hydrogen interstitial in low-density a-InGaZnO₄ with a density of 5.24 g cm⁻³ (sample-averaged, EF = CBM, ½H₂ reference) was studied in DD-PBE0 (remark: a learned potential made the glass; the activation energy is too high, to judge by measurements), where its sum of the lowest formation energy and the long-range migration barrier, charge +1 equals 0.93 eV.